First-principles data

Within r2SCAN meta-GGA, CuMg2InS4 (I-42m) is found to have a r.m.s. amplitude of thermal vibration of Cu along the c-axis at T = 298 K of 0.139 angstrom, a 298 K rms displacement ⟨u_⊥c²⟩^(1/2) of copper atoms of 0.133 angstrom, a r.m.s. amplitude of thermal vibration of Mg along the c-axis at T = 298 K of 0.111 angstrom, a 298 K rms displacement ⟨u_⊥c²⟩^(1/2) of magnesium atoms of 0.111 angstrom, a r.m.s. amplitude of thermal vibration of In along the c-axis at T = 298 K of 0.105 angstrom and a 298 K rms displacement ⟨u_⊥c²⟩^(1/2) of indium atoms of 0.105 angstrom.
Within r2SCAN+U, NiRhBO5 (No. 2) is found to have a √⟨u_a²⟩ of Ni at 298 K of 0.060 angstrom, a root mean square displacement (RMSD) of Ni along the crystallographic b axis at 298 K of 0.066 angstrom, a r.m.s. amplitude of thermal vibration of Ni along the c-axis at T = 298 K of 0.082 angstrom, a √⟨u_a²⟩ of Rh at 298 K of 0.049 angstrom, a root mean square displacement (RMSD) of Rh along the crystallographic b axis at 298 K of 0.051 angstrom and a r.m.s. amplitude of thermal vibration of Rh along the c-axis at T = 298 K of 0.050 angstrom.
Cu2HgO4 (I41/a) was studied in r2SCAN meta-GGA, where its r.m.s. amplitude of thermal vibration of Cu along the c-axis at T = 298 K equals 0.062 angstrom, its 298 K rms displacement ⟨u_⊥c²⟩^(1/2) of copper atoms equals 0.075 angstrom, its r.m.s. amplitude of thermal vibration of Hg along the c-axis at T = 298 K equals 0.079 angstrom, its 298 K rms displacement ⟨u_⊥c²⟩^(1/2) of mercury atoms equals 0.086 angstrom, its r.m.s. amplitude of thermal vibration of O along the c-axis at T = 298 K equals 0.075 angstrom and its 298 K rms displacement ⟨u_⊥c²⟩^(1/2) of oxygen atoms equals 0.095 angstrom.
TiNiSi-type MnNiSi was studied in r2SCAN meta-GGA, where its √⟨u_a²⟩ of Si at 298 K equals 0.069 angstrom, its root mean square displacement (RMSD) of Si along the crystallographic b axis at 298 K equals 0.066 angstrom and its r.m.s. amplitude of thermal vibration of Si along the c-axis at T = 298 K equals 0.067 angstrom.
Within r2SCAN+rVV10, BaMg5Sb4 (P-3m1) is found to have a r.m.s. amplitude of thermal vibration of Ba along the c-axis at T = 298 K of 0.105 angstrom, a 298 K rms displacement ⟨u_⊥c²⟩^(1/2) of barium atoms of 0.107 angstrom, a r.m.s. amplitude of thermal vibration of Mg along the c-axis at T = 298 K of 0.126 angstrom, a 298 K rms displacement ⟨u_⊥c²⟩^(1/2) of magnesium atoms of 0.130 angstrom, a r.m.s. amplitude of thermal vibration of Sb along the c-axis at T = 298 K of 0.101 angstrom and a 298 K rms displacement ⟨u_⊥c²⟩^(1/2) of antimony atoms of 0.109 angstrom.
Bi2CoRuO8 (No. 65) was studied in r2SCAN+U, where its √⟨u_a²⟩ of Ru at 298 K equals 0.054 angstrom, its root mean square displacement (RMSD) of Ru along the crystallographic b axis at 298 K equals 0.059 angstrom, its r.m.s. amplitude of thermal vibration of Ru along the c-axis at T = 298 K equals 0.054 angstrom, its √⟨u_a²⟩ of O at 298 K equals 0.088 angstrom, its root mean square displacement (RMSD) of O along the crystallographic b axis at 298 K equals 0.094 angstrom and its r.m.s. amplitude of thermal vibration of O along the c-axis at T = 298 K equals 0.071 angstrom.
Within r2SCAN+U, orthorhombic BiMnO3 is found to have a √⟨u_a²⟩ of Bi at 298 K of 0.082 angstrom, a root mean square displacement (RMSD) of Bi along the crystallographic b axis at 298 K of 0.098 angstrom, a r.m.s. amplitude of thermal vibration of Bi along the c-axis at T = 298 K of 0.081 angstrom, a √⟨u_a²⟩ of Mn at 298 K of 0.067 angstrom, a root mean square displacement (RMSD) of Mn along the crystallographic b axis at 298 K of 0.063 angstrom and a r.m.s. amplitude of thermal vibration of Mn along the c-axis at T = 298 K of 0.073 angstrom.
Within r2SCAN+rVV10, BaZnGeSe4 (No. 40) is found to have a √⟨u_a²⟩ of Ba at 298 K of 0.112 angstrom, a root mean square displacement (RMSD) of Ba along the crystallographic b axis at 298 K of 0.109 angstrom, a r.m.s. amplitude of thermal vibration of Ba along the c-axis at T = 298 K of 0.145 angstrom, a √⟨u_a²⟩ of Zn at 298 K of 0.145 angstrom, a root mean square displacement (RMSD) of Zn along the crystallographic b axis at 298 K of 0.141 angstrom and a r.m.s. amplitude of thermal vibration of Zn along the c-axis at T = 298 K of 0.100 angstrom.
Within r2SCAN meta-GGA, K2PbCu(NO2)6 (No. 69) is found to have a √⟨u_a²⟩ of O at 298 K of 0.167 angstrom, a root mean square displacement (RMSD) of O along the crystallographic b axis at 298 K of 0.163 angstrom and a r.m.s. amplitude of thermal vibration of O along the c-axis at T = 298 K of 0.182 angstrom.
Within r2SCAN meta-GGA, RbLaO2 (No. 166) is found to have a r.m.s. amplitude of thermal vibration of Rb along the c-axis at T = 298 K of 0.111 angstrom, a 298 K rms displacement ⟨u_⊥c²⟩^(1/2) of rubidium atoms of 0.131 angstrom, a r.m.s. amplitude of thermal vibration of La along the c-axis at T = 298 K of 0.095 angstrom, a 298 K rms displacement ⟨u_⊥c²⟩^(1/2) of lanthanum atoms of 0.069 angstrom, a r.m.s. amplitude of thermal vibration of O along the c-axis at T = 298 K of 0.101 angstrom and a 298 K rms displacement ⟨u_⊥c²⟩^(1/2) of oxygen atoms of 0.096 angstrom.
Within r2SCAN meta-GGA, SrSnV2O8 (No. 15) is found to have a √⟨u_a²⟩ of V at 298 K of 0.088 angstrom, a root mean square displacement (RMSD) of V along the crystallographic b axis at 298 K of 0.069 angstrom, a r.m.s. amplitude of thermal vibration of V along the c-axis at T = 298 K of 0.085 angstrom, a √⟨u_a²⟩ of O at 298 K of 0.109 angstrom, a root mean square displacement (RMSD) of O along the crystallographic b axis at 298 K of 0.103 angstrom and a r.m.s. amplitude of thermal vibration of O along the c-axis at T = 298 K of 0.113 angstrom.
Within r2SCAN+rVV10, BaGdCuTe3 (Cmcm) is found to have a √⟨u_a²⟩ of Cu at 298 K of 0.147 angstrom, a root mean square displacement (RMSD) of Cu along the crystallographic b axis at 298 K of 0.135 angstrom, a r.m.s. amplitude of thermal vibration of Cu along the c-axis at T = 298 K of 0.138 angstrom, a √⟨u_a²⟩ of Te at 298 K of 0.099 angstrom, a root mean square displacement (RMSD) of Te along the crystallographic b axis at 298 K of 0.106 angstrom and a r.m.s. amplitude of thermal vibration of Te along the c-axis at T = 298 K of 0.108 angstrom.
Ni2GaSeS2 (No. 1) was studied in r2SCAN meta-GGA, where its √⟨u_a²⟩ of Se at 298 K equals 0.091 angstrom, its root mean square displacement (RMSD) of Se along the crystallographic b axis at 298 K equals 0.090 angstrom, its r.m.s. amplitude of thermal vibration of Se along the c-axis at T = 298 K equals 0.092 angstrom, its √⟨u_a²⟩ of S at 298 K equals 0.095 angstrom, its root mean square displacement (RMSD) of S along the crystallographic b axis at 298 K equals 0.099 angstrom and its r.m.s. amplitude of thermal vibration of S along the c-axis at T = 298 K equals 0.102 angstrom.
Zn2GaSbO6 (R3) was studied in r2SCAN meta-GGA, where its r.m.s. amplitude of thermal vibration of Zn along the c-axis at T = 298 K equals 0.095 angstrom, its 298 K rms displacement ⟨u_⊥c²⟩^(1/2) of zinc atoms equals 0.070 angstrom, its r.m.s. amplitude of thermal vibration of Ga along the c-axis at T = 298 K equals 0.066 angstrom, its 298 K rms displacement ⟨u_⊥c²⟩^(1/2) of gallium atoms equals 0.061 angstrom, its r.m.s. amplitude of thermal vibration of Sb along the c-axis at T = 298 K equals 0.055 angstrom and its 298 K rms displacement ⟨u_⊥c²⟩^(1/2) of antimony atoms equals 0.052 angstrom.
CaV2O5 (Pmmn) was studied in r2SCAN+U, where its √⟨u_a²⟩ of O at 298 K equals 0.091 angstrom, its root mean square displacement (RMSD) of O along the crystallographic b axis at 298 K equals 0.084 angstrom and its r.m.s. amplitude of thermal vibration of O along the c-axis at T = 298 K equals 0.093 angstrom.
Na3GdBr6 (No. 14) was studied in r2SCAN+rVV10, where its √⟨u_a²⟩ of Na at 298 K equals 0.202 angstrom, its root mean square displacement (RMSD) of Na along the crystallographic b axis at 298 K equals 0.168 angstrom, its r.m.s. amplitude of thermal vibration of Na along the c-axis at T = 298 K equals 0.241 angstrom, its √⟨u_a²⟩ of Gd at 298 K equals 0.140 angstrom, its root mean square displacement (RMSD) of Gd along the crystallographic b axis at 298 K equals 0.128 angstrom and its r.m.s. amplitude of thermal vibration of Gd along the c-axis at T = 298 K equals 0.140 angstrom.